| compound | space group | system | functional | remark | result |
|---|---|---|---|---|---|
| LaF3(0001) | - | ligand transfer F* + Hhfac → hfac* + HF, which hands hfac to a top La atom (originally bonded to 9 F), 1.33 nm^2 surface supercell | rev-vdW-DF2//r2SCAN+rVV10 | r2SCAN+rVV10 missed its lab check on barriers; the barrier may be largely the molecule's release from another site; the saddle may be that of another motion | activation barrier relative to the adsorbed state 0.78 eV; apparent activation barrier relative to the separated reactants -0.12 eV; reverse barrier from the adsorbed products 0.02 eV |
| first intermediate in the aqueous cleavage of the Si-Si bond of SiH(OSiH3)(SiH3)-SiH3 (a cluster model of silicon's native oxide) by OH⁻ | - | 3 further explicit waters, etchant at 1 mol/L, associative path; at this point: adduct | B3LYP-D4/C-PCM | - | silicon–silicon separation along the bond to the leaving group 2.358 angstrom |
| α-quartz SiO2 | P3_221 | Au replacing Si (Au_{Si}), charge -2, spin 1/2, about C1 symmetry, nucleus: Au with 4 O at 1.97 to 2.38 Å, part of the defect and with the most spin | r2SCAN on HSE06 geometries | transition-metal guests' couplings missed their lab check; the orbital term is left out, and may be large | isotropic part of the ¹⁹⁷Au hyperfine tensor 514 MHz; axial hyperfine constant b of the ¹⁹⁷Au nucleus (where A∥ = a + 2b) 16.2 MHz |
| pristine TiN(100) | - | ordered monolayer of the thiol C2H6S (R-SH → RS* + ½ H2, R = ethyl), surface density 3.74 molecules per nm², 1 in each cell | rev-vdW-DF2 | this kind of calculation missed its lab check; such changes were mostly too negative | Φ_coated − Φ_uncoated 0.84 eV |
| bare Si(100), with buckled dimers (p(2×2)) | - | surface Si atom (bonded to 3 Si, and to N of the adsorbate; 0.4 Å below the adsorbate-free surface's top heavy atom) beside reacted SiH3(NiPr2) (split into C6H16NSi (on Si) and H (on Si)), coverage 0.85 per nm² | HSE06 ΔSCF on r2SCAN+rVV10 geometries | its lab check passed, but had no case like this; other products may be lower | EB(Si 2p3/2) (adsorbate-free surface E_vac = 0, calibrated to one experimental line) 105.42 eV; Si 2p3/2 core-level shift with respect to the substrate line 1.12 eV |
| cyclo[C(CH2CH3)(SiH)CHCHCHCH] adsorbate on IrSi(011) with Si termination (axes b < a < c) | - | - | rev-vdW-DF2 | - | Bader charge on the adsorbate (net) -0.47 e; change in work function due to adsorption of one adsorbate per 1.57 nm² -0.55 eV; wavenumber of the stiffest harmonic adsorbate mode 3106 1/cm |
| clean RuAl(110) surface | - | surface Al atom (bonded to 6 Ru and 2 Al, and to O of the adsorbate; 0.1 Å above the adsorbate-free surface's top heavy atom) beside intact adsorbed acetic acid, at a coverage of 1.00/nm² | r2SCAN+rVV10 | - | shortest Al–Ru bond length 2.53 angstrom; longest Al–Ru bond 2.68 angstrom; Al-Al bond length (min) 2.95 angstrom; longest Al–Al bond length 2.96 angstrom; Al–O bond length to the adsorbate 1.93 angstrom |
| Ta2Si | I4/mcm | tantalum-on-silicon-site plus silicon monovacancy pair | r2SCAN | not checked against measurements | pair binding energy (Si vacancy and Ta on Si's site, positive = bound) 1.02 eV |
| the transition state of the gas-phase reaction Hf(MeCp)2(CH3)2 + SiH3OH → Hf(OSiH3)(MeCp)2(CH3) + CH4 | - | singlet path; second reactant: a molecular model of a lone silanol, in its smallest model; surface modeled: silica | ωB97X-D3(BJ) | - | H···C separation in the nascent bond 1.58 angstrom; Mayer bond order (MBO) of the H–C bond being formed 0.25 |
| gas-phase reaction Si(NMe2)4 + H2O → Si(NMe2)3(OH) + HNMe2 | - | - | ωB97M(2)//PBE0-D3(BJ) | not checked against measurements; the barrier from the reactants' complex may be much higher | enthalpy of activation at 298 K (one step, relative to separated reactants) 101.0 kJ/mol |
| Fe(CO)5(ads) on clean Cu(111) | - | adsorbed as the whole molecule, 1.14 per square nanometre | r2SCAN+rVV10 | at best metastable, as a reacted form is lower in r2SCAN+rVV10 | surface distortion energy 0.00 eV; adsorbate preparation energy 0.15 eV; E_int between the deformed adsorbate and surface -0.69 eV; Ec^nl contribution to E_ads -0.50 eV |
| 4H-SiC | - | Ta interstitial defect (Ta_{i}), total spin moment of 0 μB in the +3 charge state and 1 μB in the +2 charge state | DD-r2SCAN | such values missed their lab check | vertical emission energy for radiative electron capture at charge state +3 1.88 eV; vertical defect-to-conduction-band transition energy, initial charge +2 2.78 eV; classical (Franck-Condon) emission energy for radiative hole capture at charge +2 0.72 eV; Franck-Condon photoionization energy for hole release from charge +3 1.63 eV |
| [Cd(C2H7NO)(H2O)4]²⁺(aq) | - | octahedral, singlet, ligand bound by 1 alcohol OH and 1 amine N, protonated at coordinated alcohol O; ligand, in any protonation state: ethanolamine | B3LYP-D4/C-PCM with 12 explicit outer waters | - | ⟨r(Cd–N_amine)⟩ 2.292 angstrom; mean bond length from Cd to the ligand's alcohol OH 2.451 Å; mean Cd–O(aqua) distance 2.360 angstrom; number of H-bonds donated by the solute to the outer waters 10; number of hydrogen bonds accepted from outer-sphere water molecules 5 |
| interstitial O in a stack of monoclinic ZrO2(010) sandwiched between TiN(001) electrodes | - | monoclinic ZrO2 side of interface 2, 9.2 Å from the outer electrode plane, sheet density 9.2×10¹³ cm⁻² | LAK | one site in one model; the defect moves or rebonds away from this site | defect charge state q at the Fermi level of the electrode -2 e; Bader electron transfer from the defect to the electrode -0.79; net Bader charge of the O atom -1.32 e |
| one Ti atom on free-standing monolayer h-BN with a single B vacancy, at 4% biaxial tension | - | where it lands | r2SCAN+rVV10 | this method missed its lab check | perpendicular distance from the mid-plane of the sheet 0.78 angstrom |
| gallium zinc oxide (amorphous, 2 Ga per 1 Zn) | - | Ga atom (bonded to 4 O; 3.39 Å from the defect) at an O vacancy (charge 0; the missing O was bonded to 3 Ga; nearest metals Ga at 1.6 Å, Ga at 1.7 Å, Ga at 2.4 Å, Ga at 2.8 Å and Zn at 3.1 Å) | r2SCAN | not checked against measurements; a learned potential made the glass; includes a lasting rearrangement of the glass; with the core hole its sign may differ | initial-state Ga 1s core-level shift (CLS) from the mean Ga binding energy in the defect-free film -0.07 eV; Ga 1s BE shift (initial state only, same atom, defective minus pristine) -0.06 eV |